The (0001) facet of IrSnCaO₆ (P3̄1c) (terminated by a half layer of Ca over 3 O) was studied in DFT-r2SCAN, where its offset of occupied surface levels above the VB edge equals 0.19 eV and its direction-averaged surface stress (tensile positive) equals -1.2 N/m.